DFT results

| Crystal | Symmetry | Method | Pugh's ductility index (B/G) | Compressional wave velocity [km s⁻¹] | Transverse sound velocity [km s⁻¹] | Debye sound velocity v_D [km s⁻¹] | Debye temperature T_D [K] | Minimal lattice thermal conductivity (k_min) [W/(m K)] |
|---|---|---|---|---|---|---|---|---|
| monoclinic Na₅GeAs₃ | P2₁/c, No. 14 | DFT (r2SCAN) | 1.82 | 3.94 | 2.22 | 2.47 | 258 | 0.57 |